DFT results

We ran HSE06+D3 on Ho2CCl2 [R-3m, No. 166] and found that its formation energy is -1.80 eV/atom.
We ran DFT-r2SCAN on BaLaCuSe3 [Pnma, No. 62] and found that its volume per atom is 28.1 Å³/atom.